{"compound": "melt-quenched amorphous Ti0.55La0.45O1.78", "method": "r2SCAN", "remark": "a learned potential made the glass", "static dielectric constant": 25.1}
{"compound": "63.4HfO2·16.1SiO2·7.5Ta2O5·12.9TiO2 glass", "method": "r2SCAN", "remark": "a learned potential made the glass", "static dielectric constant": 16.2}
{"compound": "melt-quenched amorphous Si0.68Al0.16Zr0.16O1.92", "method": "r²SCAN with HSE06's shift", "remark": "a learned potential made the glass", "calculated Tauc gap energy E_T [eV]": 5.99, "n(633 nm)": 1.570}
{"compound": "melt-quenched amorphous Zr0.53Mg0.47O1.53", "method": "r²SCAN+rVV10", "remark": "a learned potential made the glass", "mass density [g/cm3]": 4.607, "Young's modulus E [GPa]": 137, "average cation coordination number": 5.66, "average nearest-neighbor bond length [Å]": 2.086, "energy of formation ΔE_f [eV atom⁻¹]": -3.37}
{"compound": "melt-quenched amorphous Ge0.15Si0.19Sb0.12Se0.54", "method": "r²SCAN+rVV10", "remark": "a learned potential made the glass", "mass density [g/cm3]": 4.149, "Young's modulus E [GPa]": 20.5, "average CN": 2.81, "average nearest-neighbor bond length [Å]": 2.439, "energy of formation ΔE_f [eV atom⁻¹]": -0.239}
{"compound": "melt-quenched amorphous Ge0.22Si0.27Te0.23Se0.28", "method": "r²SCAN+rVV10", "remark": "a learned potential made the glass", "mass density [g/cm3]": 4.257, "Young's modulus E [GPa]": 29.1, "average CN": 2.97, "average nearest-neighbor bond length [Å]": 2.467, "energy of formation ΔE_f [eV atom⁻¹]": -0.0937}
{"compound": "melt-quenched amorphous Sn0.57Ga0.25In0.18Ox", "method": "r²SCAN with HSE06's shift", "remark": "a learned potential made the glass", "n(633 nm)": 2.042}
{"compound": "melt-quenched amorphous silicon-carbon-nitrogen-hydrogen (36 at.% Si, 16 at.% C, 37 at.% N and 11 at.% H, mass density 2.983 g cm⁻³)", "method": "r2SCAN", "remark": "a learned potential made the glass", "static dielectric constant": 8.87}
{"compound": "melt-quenched amorphous silicon aluminum oxynitride (Al/(Si+Al) = 0.32, N/(N+O) = 0.55)", "method": "r2SCAN", "remark": "a learned potential made the glass", "static dielectric constant": 7.72}
{"compound": "melt-quenched amorphous hafnium aluminum zirconium oxynitride (Al/(Hf+Al+Zr) = 0.37, Zr/(Hf+Al+Zr) = 0.2, N/(N+O) = 0.29)", "method": "r2SCAN", "remark": "a learned potential made the glass", "static dielectric constant": 17.4}
{"compound": "melt-quenched amorphous As0.3Sb0.27Se0.43", "method": "r2SCAN", "remark": "a learned potential made the glass", "static dielectric constant": 20.0}
{"compound": "melt-quenched amorphous Si0.67B0.05N0.18O0.1 (mass density 2.483 g cm⁻³)", "method": "r²SCAN with HSE06's shift", "remark": "a learned potential made the glass; this method failed a lab check: refractive index", "n(633 nm)": 3.483}
{"compound": "amorphous Si36Al33Sr31 oxynitride with 42% N", "method": "r2SCAN", "remark": "a learned potential made the glass", "static dielectric constant": 10.1}
{"compound": "melt-quenched amorphous La0.89Hf0.11O1.55", "method": "r²SCAN with HSE06's shift", "remark": "a learned potential made the glass", "calculated Tauc gap energy E_T [eV]": 4.93, "n(633 nm)": 2.085}
{"compound": "melt-quenched amorphous silicon magnesium oxynitride (Mg/(Si+Mg) = 0.12, N/(N+O) = 0.19)", "method": "r²SCAN with HSE06's shift", "remark": "a learned potential made the glass", "calculated Tauc gap energy E_T [eV]": 5.93, "n(633 nm)": 1.605}
{"compound": "melt-quenched amorphous Hf0.59Sc0.17Zr0.15Si0.09O1.92", "method": "r²SCAN with HSE06's shift", "remark": "a learned potential made the glass", "calculated Tauc gap energy E_T [eV]": 5.51, "n(633 nm)": 2.045}
{"compound": "melt-quenched amorphous Al0.69Ti0.24Hf0.07O1.66", "method": "r2SCAN", "remark": "a learned potential made the glass", "static dielectric constant": 14.1}
{"compound": "melt-quenched amorphous Sn0.15Ga0.11Te0.74", "method": "r²SCAN+rVV10", "remark": "a learned potential made the glass", "mass density [g/cm3]": 5.729, "Young's modulus E [GPa]": 21.8, "average CN": 2.82, "average nearest-neighbor bond length [Å]": 2.844, "energy of formation ΔE_f [eV atom⁻¹]": -0.0892}
{"compound": "melt-quenched amorphous Si0.5Ba0.38Ta0.12O1.68", "method": "r²SCAN with HSE06's shift", "remark": "a learned potential made the glass", "calculated Tauc gap energy E_T [eV]": 5.46, "n(633 nm)": 1.703}
{"compound": "melt-quenched amorphous Ge0.26As0.15Se0.59", "method": "r²SCAN with HSE06's shift", "remark": "a learned potential made the glass", "n(1550 nm)": 2.680}
{"compound": "melt-quenched amorphous Zn0.41Sn0.26Al0.25Ga0.08O1.43", "method": "r2SCAN", "remark": "a learned potential made the glass", "static dielectric constant": 12.4}
{"compound": "melt-quenched amorphous Ge0.48S0.52", "method": "r2SCAN", "remark": "a learned potential made the glass", "static dielectric constant": 17.6}
{"compound": "melt-quenched amorphous Ge–Sb–Se (10 at.% Ge, 60 at.% Sb and 30 at.% Se)", "method": "r²SCAN with HSE06's shift", "remark": "a learned potential made the glass; this method failed a lab check: Tauc gap, between like materials", "calculated Tauc gap energy E_T [eV]": 0.353}
{"compound": "melt-quenched amorphous La0.53Al0.29Sr0.18O1.41", "method": "r²SCAN with HSE06's shift", "remark": "a learned potential made the glass", "calculated Tauc gap energy E_T [eV]": 5.22, "n(633 nm)": 1.928}